Computed values

Within ωB97X-D3(BJ), gaseous MoCl2(CO)2 (name: dicarbonyldichloromolybdenum) is found to have a zero point energy (ZPE) of 0.506 eV, a lowest harmonic wavenumber ν̃_min of 63 cm-1 and a highest harmonic vibrational frequency of 2143 cm-1.

Within HSE06 (relaxed in HSE06), a single N-for-O substitution in amorphous-phase InGaZnO4 (O site originally coordinated by Ga (1.82 Å) and two In (2.10 and 2.11 Å)) (remark: a learned potential made the glass; not checked against measurements, and a related check on crystals missed; one site in one model) is found to have an energy change on filling the oxygen vacancy from ½N2 (charge 0 before and -1 after, Fermi level at the conduction band edge, negative if favourable) of 0.77 eV and an energy change on filling the oxygen vacancy from ½N2 (charge +2 before and -1 after, Fermi level at the conduction band edge, negative if favourable) of 0.42 eV.

Within r2SCAN with HSE06 band edges, a S_P center in zinc-blende boron phosphide (chemical potentials referenced to the elemental phases) (remark: not checked against measurements) is found to have a defect formation enthalpy with the Fermi energy at midgap of 1.22 eV and a most stable charge state with the Fermi level at midgap of 1 e.

adsorbed C2H4 on alpha-quartz SiO2(0001), 9.7 geminal SiOH/nm² (associative (non-dissociative) adsorption at 0.70 nm⁻²) was studied in r2SCAN+rVV10 (remark: this method missed its lab check), where its adsorbate binding energy E_b (more negative = stronger binding) equals -0.25 eV.

Within r²SCAN, Cl substituting for Al at the coincidence interface of Al3Sc(111) with N-terminated TiN(111) (Γ = 1/0.87 atoms/nm², 1:4 interface supercell, twisted by 0°, TiN lattice strained -3.4% and -3.4%) (remark: this method missed its lab check; an idealized interface, with no sites tried inside the TiN; the fracture surfaces are metastable; the conductor would break within itself first) is found to have a Rice-Wang change in work of separation per solute atom, solute on the Al3Sc fracture surface (negative if embrittling) of -2.48 eV and a segregation-induced change in W_sep per unit area (solute staying on the Al3Sc fracture surface) of -0.46 J m⁻².

Within r2SCAN-D4//ωB97X-D3(BJ), dissociative electron ionisation of an isolated ReBr4 molecule into ReBr3⁺, atomic bromine and 2 outgoing electrons (remark: not checked against measurements) is found to have a thermochemical threshold E_th(0 K) of 10.71 eV.

Within HISS, interstitial vanadium in germanium (overall spin moment 3 μB when the defect charge is +2, 4 μB when it is +1) (remark: such values missed their lab check) is found to have an E_rel (q = +2, from the q = +1 geometry) of 0.02 eV, a S (q = +2, from the q = +1 geometry) of 1.2, a ħΩ (charge +2, +2/+1 configuration coordinate) of 17 meV, an E_rel (q = +1, from the q = +2 geometry) of 0.02 eV, a S (q = +1, from the q = +2 geometry) of 1.2 and a ħΩ (charge +1, +2/+1 configuration coordinate) of 17 meV.

Within ωB97M-V//r2SCAN+rVV10, the reaction N-H* + Hf(NMe2)4 → N-Hf(NMe2)3* + HNMe2 (Hf(NMe2)4 = tetrakis(dimethylamido)hafnium) at a full inhibitor layer of CF3COOH (bound by CF3COOH + NH2* → C2O2F3* + NH3; 3.4 per nm²), less one molecule per cell, on amorphous Si3N4, surface groups: 4.3 NH2/nm² + 4.3 NH/nm² (1.16 nm² supercell) (remark: not checked against measurements; its edge-sharing tetrahedra may be unusually reactive; one patch of a glass that a learned potential made; the slab has a lower form) is found to have a ΔE‡ relative to the separated reactants of -0.16 eV, an E_TS − E_IS, with the adsorbed state as initial state (IS) of 0.70 eV, a shift of the transition-state energy by the inhibitor, inhibited less uninhibited surface, each at its best site of 0.83 eV, a reaction energy to the adsorbed products, relative to the separated reactants of -0.46 eV and a ΔE_r for non-interacting reactants going to non-interacting products of -0.48 eV.

Within PBEsol + transition-state theory with r2SCAN vibrations, the Ru vacancy on Ru/Si-terminated Pnma Ru2Si(010) (bulk-truncated surface) (remark: the same calculation in r2SCAN missed its lab check on pure metals' adatoms; a lower path may exist; this ideal face wouldn't be stable in equilibrium) is found to have a log₁₀(D_∥ / cm² s⁻¹) of the defect at 300 °C, parallel to [100] of -15.8, a log10 of the surface mass-transport diffusivity δD (cm³/s) at 100 °C along [100], stoichiometric crystal of -42.8, a log10 of the surface mass-transport diffusivity δD (cm³/s) at 300 °C along [100], stoichiometric crystal of -31.3 and a log10 of the surface mass-transport diffusivity δD (cm³/s) at 400 °C along [100], stoichiometric crystal of -28.1.

Within ωB97M-V//PBE0-D3(BJ), the gas-phase reaction Sn(NH2)3(NMe2) → Sn(NH2)2(NMe2) + NH2 (remark: not checked against measurements) is found to have a BDE at 298 K of 302.1 kJ mol⁻¹, a ΔG (298 K, 1 bar) of 252 kJ mol⁻¹, a ΔG (500 K, 1 bar) of 218 kJ mol⁻¹ and a ΔG (700 K, 1 bar) of 184 kJ mol⁻¹.

the gas-phase dissociative ionization e⁻ + IrCp(thf) → IrCp⁺ + THF + 2 e⁻ (thf: tetrahydrofuran) was studied in ωB97M-V//ωB97X-D3(BJ) (remark: not checked against measurements; a ground state's spin is unsure), where its thermochemical threshold E_th(0 K) equals 7.61 eV.

Within LAK + defect scattering theory, a C_Si center in hafnium monosilicide (Pnma) (remark: not checked against measurements; only the initial slope, as a whole at.% may add far less; spin-orbit coupling would change it) is found to have a Tr(Δρ_0)/(3c) (c → 0) of 17.6 μΩ cm per at.%.